First-principles data

Ba2O6RuSn in P4/mmm by MACE-MPA-0 (machine-learned potential) → lowest zone-center optical phonon frequency (negative if imaginary) 83.60 cm⁻¹
ordered Hg0.5Zn0.5Te in P-4m2, (110)-plane biaxial strain: -3% by PET-OMat-S (machine-learned potential) → lowest zone-center optical phonon frequency (negative if imaginary) 28.79 cm⁻¹
AsNbO6Sr2 in P4/mmm by SevenNet-l3i5 (machine-learned potential) → lowest zone-center optical phonon frequency (negative if imaginary) -235.5 cm⁻¹
AlN2Y in P3m1 by PET-OMat-S (machine-learned potential) → lowest zone-center optical phonon frequency (negative if imaginary) 170.8 cm⁻¹
AgNaO in P4/mmm by DFT-PBEsol → lowest zone-center optical phonon frequency (negative if imaginary) 65.32 cm⁻¹
Al2Ga in P-3m1, +1.5% strain applied along the [0001] axis by DFT-PBE → lowest zone-center optical phonon frequency (negative if imaginary) 58.61 cm⁻¹
ZrO2 in P42/nmc, at 6 GPa by DFT-r2SCAN → lowest zone-center optical phonon frequency (negative if imaginary) 138.3 cm⁻¹, mean high-frequency relative permittivity 5.104, directionally averaged long-wavelength refractive index 2.259, extraordinary minus ordinary refractive index -0.109 [measured: ZrO2 (phase not stated) at ambient pressure: size of the birefringence = 0.07; ZrO2 (tetragonal, P42/nmc): refractive index = 2.05 (film, visible region, approximate); ZrO2 (tetragonal, P42/nmc) at ambient pressure: electronic permittivity = 4.9 (orientation average)]
ordered Sn0.5Si0.5O2 in Cmmm, (001)-plane biaxial strain: -0.5% by DFT (LDA) → lowest zone-center optical phonon frequency (negative if imaginary) 130.0 cm⁻¹
Sc3C2Br in P-3m1 by DFT-PBEsol → lowest zone-center optical phonon frequency (negative if imaginary) 82.11 cm⁻¹
ordered Ta0.5Nb0.5C in P-6m2, (0001)-plane biaxial strain: -1.6% by DFT (LDA) → lowest zone-center optical phonon frequency (negative if imaginary) 135.7 cm⁻¹
Co3IrSi4 in R3 by DFT-PBE → lowest zone-center optical phonon frequency (negative if imaginary) 134.9 cm⁻¹
CuH3K in I4/mcm, (001) biaxial strain, ε_∥ = +3%, ε_⊥ = 0 by DFT-PBE → lowest zone-center optical phonon frequency (negative if imaginary) -387.7 cm⁻¹